DFT results

Formula; Space group; Method; Remark; Mixing enthalpy with respect to Pnma SrZnO₂ and Pnma BaZnO₂ [meV atom⁻¹]
BaSrZn₂O₄; Pmn2₁, orthorhombic; r2SCAN+D4; doubtful: it includes the strain energy of another functional's geometry; 12.39